a-InGaZnO4 cooled at a rate of 3 × 10¹² K/s, Ga atom (neighbours O at 1.87, 1.90 and 1.92 Å; H at 1.53 Å; nearest metal Ga at 2.96 Å; 1.53 Å from the defect) at an O vacancy holding one H (charge -1; as H on metal; the missing O was bonded to 3 Ga; nearest metals Ga at 1.9 Å, Ga at 2.4 Å, Ga at 2.5 Å, Ga at 2.7 Å and Zn at 3.4 Å) | DFT-r2SCAN (remark: such values missed their lab check; a learned potential made the glass; it may ionize in a larger cell; metals trap two of the electrons, and in HSE06 such forms are almost never as stable as charge +1) | gallium-71 quadrupolar coupling C_Q: -31.0 MHz | electric field gradient asymmetry parameter: 0.15
clean W(110) surface, reaction AlMe3 → AlMe2* + Me* (AlMe3 = trimethylaluminium) at a full inhibitor layer of butanethiol (bound by BuSH → C4H9* + S* + ½ H2; 2.7 per nm²), less one molecule per cell,, 1.48 nm² cell | optB88-vdW//r2SCAN+rVV10 (remark: not checked against measurements; from a constrained structure, not a true saddle) | apparent barrier (transition state vs. separated reactants): -1.56 eV
Ti(CH3CH(CH3)O)(NH2) on N/Ti-terminated TiN(100) | RPBE//rev-vdW-DF2 (remark: the same calculation in rev-vdW-DF2 missed its lab check) | formation energy w.r.t. Ti(s) + CH4(g) + H2O(g) + NH3(g) + H2(g): 1.35 eV
aqueous-phase [Fe(H3SiO4)2(H2O)4]+, octahedral, sextet, ligand bound by 2 O, protonated at O ×6; ligand, in any protonation state: silicate | ωB97M-V/SMD//B3LYP-D4 with no outer waters | highest occupied orbital eigenvalue εH: -10.976 eV | LUMO level (possibly a diffuse orbital): -1.124 eV | ΔE_solv (continuum model): -391.3 kJ/mol | magnitude of the dipole moment with the center of mass as origin: 17.43 D
gas-phase ion-pair formation e⁻ + MoEtCl → MoEt⁺ (rearranged) + Cl⁻ + e⁻ | ωB97M-V//ωB97X-D3(BJ) (remark: not checked against measurements) | 0 K thermochemical limit for the reaction: 7.40 eV
adsorbed CH on CoSi(100) (mixed Co/Si termination, 13.7 Si/nm² preadsorbed), 1.17 nm² cell | rev-vdW-DF2 (remark: this method missed its lab check on clean surfaces) | formation energy referenced to gas-phase CH4 and H2: 1.00 eV | ΔΔE_ads vs. clean surface (positive = weaker binding): -0.26 eV
the reaction SiFCH3* → CH3* + SiF* on Si-terminated C54-TiSi2(111) | optB88-vdW//rev-vdW-DF2 (remark: the same calculation in rev-vdW-DF2 missed its lab check; the surface itself rearranges) | reaction barrier measured from the adsorbed reactant: 1.47 eV
CoF(g) + e⁻ → Co⁻(g) + F(g) | PBE0-D3(BJ)//ωB97X-D3(BJ) (remark: not checked against measurements; a ground state's spin is unsure) | 0 K thermochemical limit for the reaction: 3.66 eV
non-crystalline TiO2, one H2 molecule, at one cell's bottleneck, in a ring of 4 Ti and 4 O atoms, centred 1.83 Å from the nearest atom of the undisturbed glass, closest contact H to O 1.91 Å, at the transition state | r2SCAN+rVV10 (remark: a learned potential made the glass; for the intact gas, which may also react with the glass) | total Bader charge of the molecule: 0.04 e | guest molecule bond length: 0.758 Å | greatest distance moved by any atom of the glass: 0.42 Å | E_strain (glass): 0.53 eV
splitting of Al(CH3)3I* into co-products Al(CH3)2I* and CH3* on the (111) face of copper | r2SCAN+rVV10//rev-vdW-DF2 (remark: this method puts whole depositions too far uphill; an adsorbate has partly split) | reaction energy with each species adsorbed separately: -0.54 eV
V_O near the Al2O3/4H-SiC(0001) interface, 0.8 Å into the amorphous Al2O3 from interface 1, the Si face, (0001), of 4H-SiC against Al2O3, total charge +1, reaction: H in the O vacancy → the vacancy + H on a nearby anion | DFT-HSE06 (remark: one path at one site in one model; the products have a lower arrangement; not checked against measurements) | energy of the transition state relative to the final state: 0.16 eV | reaction energy ΔEr (EFS − EIS): 2.41 eV
gaseous trimethoxyphosphine (P(OMe)3), C atom (bonded to 3 H and O; one of 3 alike), isolated molecule | r2SCAN ΔSCF on r2SCAN+rVV10 geometries | C 1s ionization potential (IP, relative to vacuum, aligned to one experimental line): 292.33 eV | carbon 1s core-electron binding energy shift (ΔCEBE) from C bonded to 4 H in gaseous CH4: 1.49 eV | C 1s XPS shift due to initial-state effects, relative to C with 4 bonded H neighbors in CH4 vapor: 1.96 eV | C 1s final-state shift (screening part only) vs. C bonded to 4 H in CH4(g): -0.47 eV
one Mo atom on free-standing monolayer 1H-WSe2 with one Se vacancy in the upper face | RPBE on r2SCAN+rVV10 geometries (remark: the same calculation in r2SCAN+rVV10 missed its lab check) | E_ads at the most favorable site, referenced to the isolated atom, positive for binding: 3.11 eV | energy of the most strongly bound site measured from the adatom state on the pristine sheet: -2.86 eV
clean Mo(110) surface, reaction MoO2Cl2 → MoO2Cl* + Cl* at a full inhibitor layer of (diethylamino)trimethylsilane (bound by SiMe3(NEt2) → C4H10N* + SiC3H9*; 1.3 per nm²), less one molecule per cell,, 1.54 nm² cell, gas at 10 Pa | transition-state theory on r2SCAN+rVV10 (remark: not checked against measurements; an upper limit; with estimated vibrations) | log10 γ (γ = reaction probability per collision) at 400 °C: 0.0
polar orthorhombic (Pca21) HfO2 with Ce on 12.5% of the cation sites, (111) film at 0% biaxial strain, one quasi-random Hf28Ce4O64 cell | DFT-r2SCAN (remark: not checked against measurements) | a-axis length: 5.285 Å | unit-cell parameter b: 5.089 Å | unit-cell parameter c: 5.126 Å
aqueous HF + HCl etch step that breaks the Si-O bond of the SiO2 model cluster Si(OH)3-OSi(OH)3, 3 further explicit waters, etchant at 1 mol/L, its parts already together, associative path | r2SCAN-D4/SMD//B3LYP-D4 (remark: this method missed its lab check; the change with temperature is unreliable) | lg(k/s⁻¹) per bond from Eyring theory at 80 °C and c(preassociated etchant) = 1 mol/L: 4.7
free-standing wurtzite (P6_3mc) ZnO(10-10) slab with 5 cation layers, bare | one-shot HSE06 on r2SCAN+rVV10 orbitals and geometries (remark: not checked against measurements; the k-mesh can miss a band edge) | ionisation potential averaged over the two faces: 7.00 eV | E_vac − E_CBM averaged over both faces: 4.50 eV | theoretical energy gap (counting any surface states): 2.51 eV
TiN(001)/m-HfO2(010)/TiN(001) stack with 3.7 extra O atoms per nm², Ti atom (bonded to 6 N at 2.10 to 2.15 Å; 4.2 Å into the electrode from the electrode's outer plane) in a stack | LAK ΔSCF on r2SCAN geometries (remark: atoms' shifts narrowly missed their lab check; one small model of the interface) | titanium 2p3/2 photoelectron binding energy Eb below the Fermi level, calibrated to one experimental reference line: 454.84 eV | Ti 2p core-level shift relative to the mean binding energy inside the electrode: 0.00 eV
polar orthorhombic Hf0.5Zr0.5O2 containing Si on 6.25% of cation sites and uncompensated V_O on 1.56% of O sites, stress-free, one quasi-random Hf15Zr15Si2O63 cell | r2SCAN+rVV10 (remark: not checked against measurements) | a-axis length: 5.272 Å | unit-cell parameter b: 5.021 Å | unit-cell parameter c: 5.044 Å
cubic diamond (C), argon interstitial (Ar_i), in the lowest form on its migration path | DFT-r2SCAN (remark: this method missed its lab check) | defect relaxation volume for q = 0: 18.5 Å^3
amorphous In-Ga-Zn-O (In:Ga:Zn = 10:1:1), In atom (with a share of the trapped electrons; neighbours O at 2.15, 2.17, 2.24 and 2.28 Å; nearest metal In at 3.05 Å; 2.03 Å from the defect) at an O vacancy (charge 0; the missing O was bonded to 4 In; nearest metals In at 2.0 Å, In at 2.0 Å, In at 2.5 Å, In at 3.0 Å and Zn at 3.4 Å) | LAK ΔSCF on r2SCAN geometries (remark: not checked against measurements; a learned potential made the glass; it may ionize in a larger cell) | indium 3d core-level binding energy minus its mean value in the film without defects: -0.56 eV
otherwise hydrogen-covered silicon (110) surface, reaction GeH3* → GeH* + H2(g) (elimination from an adsorbed fragment; the group's H leaves with one of its own H atoms) at two bonded surface atoms (Si-GeH3 and Si-H), 1.25 nm² cell | r2SCAN+rVV10 (remark: the saddle covers only part of the step; the surface rearranged as it relaxed) | ZPE correction to the barrier: -0.11 eV
the gas-phase dissociative electron attachment e⁻ + CH2ClCH2Cl → CH2ClCH2 + Cl⁻, parent molecule: 1,2-dichloroethane | ωB97M-V//ωB97X-D3(BJ) (remark: not checked against measurements) | 0 K thermochemical limit for the reaction: -0.01 eV
non-crystalline Ga-Zn oxide of metal composition Ga:Zn = 1:1, O atom (bonded to 3 Ga; 3.58 Å from the defect) at interstitial H (charge +1; as a hydroxyl; nearest metals Ga at 2.4 Å, Ga at 2.4 Å, Ga at 2.9 Å, Ga at 3.1 Å and Ga at 3.7 Å) | LAK on r2SCAN geometries (remark: such values missed their lab check; a learned potential made the glass) | nuclear quadrupole coupling constant C_Q of ¹⁷O: 5.02 MHz